W0.119Mo0.881S2 (P63/mmc), random alloy / r²SCAN+rVV10 / average volume per atom: 18.1 Å³/atom
Al3 La1 O6 (No. 15) / r²SCAN / average volume per atom: 13.1 Å³/atom